DFT results

formula	system	theory	remark	result
chlorine-doped c-SrTiO3 (Pm-3m) (Cl on 2.08% of O sites, 1.0×10²¹ Cl atoms per cm³)	periodic neutral impurities, r2SCAN lattice of the undoped host, spin-orbit coupling neglected	DFT-r2SCAN	the same calculation in HSE06 missed its lab check; forms that distort the whole host were lower	calculated change in E_g with doping (host-like valence edge to host-like conduction edge) 0.110 eV
P63mc phase of GaN incorporating 1.2×10²¹ Sc atoms per cm³ in place of 2.78% of its Ga atoms	periodic neutral impurities, r2SCAN lattice of the undoped host, spin-orbit coupling neglected	TASK on r2SCAN geometries	the same calculation in HSE06 missed its lab check	calculated change in E_g with doping (host-like valence edge to host-like conduction edge) 0.115 eV
InAlP2 (P-4m2) containing 1.4×10²¹ Si atoms/cm³ in place of 12.5% of the Al atoms	ordered-alloy model without spin-orbit coupling, periodic arrangement of neutral dopant atoms, undoped bulk r2SCAN cell dimensions	TASK on r2SCAN geometries	the same calculation in HSE06 missed its lab check; the band edge that is followed isn't the host's outermost in this method	calculated change in E_g with doping (host-like valence edge to host-like conduction edge) -0.096 eV
rutile GeO2 (P42/mnm) with Nb on 6.25% of the Ge sites (2.2×10²¹ cm⁻³)	periodic array of neutral dopants, at the undoped r2SCAN lattice, no spin-orbit coupling	TASK on r2SCAN geometries	not checked against measurements; other states lie between the host-like edges	calculated change in E_g with doping (host-like valence edge to host-like conduction edge) 0.333 eV
Zn-site-doped InGaZnO4 (R3m, Si/(Si + Zn) = 4 at.%, N_Si = 4.9×10²⁰ cm⁻³)	crystalline, Ga and Zn in distinct layers, ordered neutral dopants, lattice constants fixed at pristine r2SCAN values, dopant site symmetry m, SOC neglected	LAK on r2SCAN geometries	the same calculation in HSE06 missed its lab check	calculated change in E_g with doping (host-like valence edge to host-like conduction edge) -0.026 eV
Be-doped ZnO (P63mc, 1.39% of Zn sites substituted, 5.9×10²⁰ cm⁻³)	periodic neutral impurities, r2SCAN lattice of the undoped host, spin-orbit coupling neglected	DFT-r2SCAN	the same calculation in HSE06 missed its lab check	calculated change in E_g with doping (host-like valence edge to host-like conduction edge) 0.032 eV
InP (F-43m) with a substitutional arsenic concentration of 1.2×10²¹ cm⁻³ (6.25% of the phosphorus sublattice)	ordered doping with neutral centers, lattice parameters constrained to undoped r2SCAN+rVV10 values, excluding spin-orbit coupling	TASK on r2SCAN geometries	the same calculation in HSE06 missed its lab check	calculated change in E_g with doping (host-like valence edge to host-like conduction edge) -0.040 eV
wurtzite CdS (P63mc) with an In-for-Cd substitution level of 2.78%, 5.5×10²⁰ per cm³	ordered doping with neutral centers, lattice parameters constrained to undoped r2SCAN+rVV10 values, excluding spin-orbit coupling	DFT-r2SCAN	the same calculation in HSE06 missed its lab check	calculated change in E_g with doping (host-like valence edge to host-like conduction edge) -0.072 eV
BP (F-43m) with a substitutional oxygen concentration of 2.7×10²¹ cm⁻³ (6.25% of the phosphorus sublattice)	neutral dopant in a 3m configuration, repeated periodically, cell clamped at the dopant-free r2SCAN lattice, SO coupling ignored	DFT-r2SCAN	not checked against measurements; other states lie between the host-like edges	calculated change in E_g with doping (host-like valence edge to host-like conduction edge) 0.217 eV
Te-doped 2H-WS2 (P63/mmc, 6.25% of S sites substituted, 2.3×10²¹ cm⁻³)	layered bulk, neutral dopants in a periodic supercell, undoped r2SCAN+rVV10 lattice parameters, without SOC	r2SCAN on r2SCAN+rVV10 geometries	the same calculation in HSE06 missed its lab check; other states lie between the host-like edges	calculated change in E_g with doping (host-like valence edge to host-like conduction edge) -0.110 eV
heavily doped InSb (F-43m) with 3.12% substitution of Sb by S ([S] = 4.5×10²⁰ cm⁻³)	ordered doping with neutral centers, lattice parameters constrained to undoped r2SCAN+rVV10 values, excluding spin-orbit coupling	HSE06 on r2SCAN geometries	this method missed its lab check	calculated change in E_g with doping (host-like valence edge to host-like conduction edge) -0.172 eV
Si (Fd-3m) with O on 1.56% of the Si sites (7.7×10²⁰ cm⁻³)	periodic array of neutral dopants, at the undoped r2SCAN lattice, site symmetry mm2, no spin-orbit coupling	DFT-r2SCAN	not checked against measurements; other states lie between the host-like edges	calculated change in E_g with doping (host-like valence edge to host-like conduction edge) 0.113 eV
2H-phase MoS2 (P63/mmc) with 3.12% Ta-for-Mo substitution (dopant concentration 5.8×10²⁰ cm⁻³)	layered bulk, neutral dopants in a periodic supercell, undoped r2SCAN+rVV10 lattice parameters, without SOC	TASK on r2SCAN+rVV10 geometries	the same calculation in HSE06 missed its lab check; the band edge that is followed isn't the host's outermost in this method	calculated change in E_g with doping (host-like valence edge to host-like conduction edge) -0.045 eV
BP (F-43m) with a substitutional silicon concentration of 1.3×10²¹ cm⁻³ (3.12% of the phosphorus sublattice)	periodic neutral impurities, r2SCAN lattice of the undoped host, spin-orbit coupling neglected	LAK on r2SCAN geometries	the same calculation in HSE06 missed its lab check	calculated change in E_g with doping (host-like valence edge to host-like conduction edge) -0.098 eV
diamond (Fd-3m) with Si on 0.781% of the C sites (1.4×10²¹ cm⁻³)	periodic array of neutral dopants, at the undoped r2SCAN lattice, no spin-orbit coupling	DFT-r2SCAN	the same calculation in HSE06 missed its lab check	calculated change in E_g with doping (host-like valence edge to host-like conduction edge) -0.094 eV
4H polytype of SiC (P6₃mc) with oxygen substituted for 2.78% of its carbon atoms (1.3×10²¹ dopants per cm³)	ordered neutral k-site dopants, 4 Si neighbors, undoped-host lattice (r2SCAN), site sym. m, w/o SOC	HSE06 on r2SCAN geometries	not checked against measurements; another form is close in energy, and other methods may prefer it; other states lie between the host-like edges	calculated change in E_g with doping (host-like valence edge to host-like conduction edge) 0.071 eV; calculated energy gap between the highest occupied and lowest unoccupied bands of the doped cell on the k-point mesh 1.811 eV
BAs (F-43m) with a substitutional beryllium concentration of 2.3×10²¹ cm⁻³ (6.25% of the boron sublattice)	periodic neutral impurities, r2SCAN lattice of the undoped host, spin-orbit coupling neglected	DFT-r2SCAN	the same calculation in HSE06 missed its lab check	calculated change in E_g with doping (host-like valence edge to host-like conduction edge) -0.065 eV
α-Ga2O3 in space group R-3c with Sb on 1.56% of its Ga sites, N(Sb) = 6.5×10²⁰ cm⁻³	periodic neutral impurities, r2SCAN lattice of the undoped host, spin-orbit coupling neglected	TASK on r2SCAN geometries	not checked against measurements; other states lie between the host-like edges	calculated change in E_g with doping (host-like valence edge to host-like conduction edge) 0.180 eV